Simulation summary

* Ba₂Pt₂I (P6₃/mmc): r²SCAN+rVV10, from the Fermi surface average unscreened plasma frequency 2.33 eV
* RbCuSe (Cmcm): r²SCAN+rVV10 computed direct gap Eg^dir 1.78 eV
* KLiBe2F6 (I41/a): r²SCAN+rVV10 (remark: without LO-TO splitting) top zone-centre optical mode 1017 1/cm
* BiHg₂F₅ (Pmc2₁): an optimally tuned hybrid with spin-orbit coupling computed bandgap 5.07 eV
* NaMgAs (P4/nmm): r²SCAN+rVV10 mass per unit volume 2.99 g/cm³, energy above the convex hull of competing phases -96 meV atom⁻¹, cohesive energy 2.79 eV atom⁻¹
* Ba₄Hf₃TiO₁₂ (Im3̄m): r2SCAN net magnetization 0.00 μB/atom
* LiBS₄ (C2/c): r2SCAN formation energy -0.54 eV atom⁻¹
* BaCeNi₂P₂ (P3̄m1): PBEsol resistivity of a square wire of width 8 nm at 300 K 75.4 uOhm cm
* Bi(TeO₃)F (P2₁/c): r²SCAN+D4 volume 15.4 Å3/atom
* B2 potassium iodide, temperature: 300: PET-OMAD, anharmonic (SCPH), static frequency at 300 K (on a structure that the potential relaxed and DFT didn't) static-limit frequency of the softest q = 0 optical phonon at 300 K from SCPH with a machine-learned force field 66 1/cm
* NaAuSb₂I₈ (C2/m): r2SCAN mass per unit volume 4.93 g/cm³, energy above the convex hull of competing phases 23 meV atom⁻¹, cohesive energy 2.13 eV atom⁻¹
* Ba2Cu2Ga (P-3m1): anisotropic Eliashberg theory in PBEsol anisotropic Eliashberg Tc 2.5 K
* FePtP₄ (P2₁/c): r2SCAN mass per unit volume 7.05 g/cm³, energy above the convex hull of competing phases 107 meV atom⁻¹, cohesive energy 4.49 eV atom⁻¹, density of states at the Fermi level 0.23 per eV per atom
* Y₂ThSbO₄ (P4/mmm): r²SCAN+rVV10 smallest principal plasma frequency ħω_p 0.07 eV, flat-surface solar absorptance 55 %, −Re(ε)/Im(ε) at a wavelength of 633 nm 0.00, R at 633 nm 37 %
* HfBe (Cmcm): r2SCAN formation energy -0.10 eV atom⁻¹
* SrAcTl₂ (Fm3̄m): isotropic Eliashberg theory in PBEsol superconducting Tc within the isotropic approximation to Eliashberg theory 2.2 K
* strontium perrhenate (P2₁/c): r2SCAN ε_inf 2.61, frequency of the lowest-lying optic mode at the zone centre 20 1/cm, frequency of the highest optical mode at the Γ point (LO–TO splitting included) 1029 1/cm
* BaCu₂SeS (P4/nmm): r2SCAN degree of cancellation of the positive CTE contribution by negative thermal expansion (NTE) modes at T = 300 K, calculated with r2SCAN 0.0 %
* VReO₆ (C2): HSE06 computed bandgap 3.27 eV
* La₂MgO₄ (I4/mmm): GW (G0W0 from r²SCAN) computed bandgap 4.36 eV
* K₃₄Cd₅SiO₂₄ (P31m): HSE06 computed direct gap Eg^dir 2.88 eV
* Hf2GaSbPo2 (P-4m2): r²SCAN+rVV10 mass per unit volume 11.23 g/cm³, cohesive energy 4.55 eV atom⁻¹, density of states at the Fermi level 0.132 per eV per atom
* Y₂IrI₂ (P3̄m1): LDA mass per unit volume 7.12 g/cm³, density of states at the Fermi level 0.64 per eV per atom
* Ta4AlP (P4/mcc): r2SCAN formation energy -0.49 eV atom⁻¹